First-principles data

Q: What does r2SCAN+rVV10 give for the AgCu₂SbS₄ (112) surface (I4̄, no. 82)?
A: The surface energy is 0.48 J/m².

Q: What does r2SCAN give for the (20-21) surface of Ni3InGe2 (P6/mmm) (no spin)?
A: The surface energy is 1.34 J/m².

Task: estimate the r2SCAN+rVV10 result for the (101) surface of AgAlTe2 (I-42d).
Answer: surface energy 0.45 J/m²

Task: estimate the r2SCAN+rVV10 result for the Cu₂MgSiSeS₃ (001) surface (Cm, no. 8).
Answer: surface energy 0.55 J/m²

Task: estimate the r2SCAN result for the Ca₄IrO₆ (134̄1) surface (R3̄c, no. 167).
Answer: surface energy 1.24 J/m²

Q: What does r2SCAN give for the MgAl₂Si₂ (0001) surface (P3̄m1, no. 164)?
A: The surface energy is 0.69 J/m².

Q: What does r2SCAN+rVV10 give for the In₃GaO₆ (213̄1) surface (R3̄, no. 148)?
A: The surface energy is 1.47 J/m².

Q: What does r2SCAN give for the (121) surface of NiMnFeO4 (Imma)?
A: The surface energy is 1.37 J/m².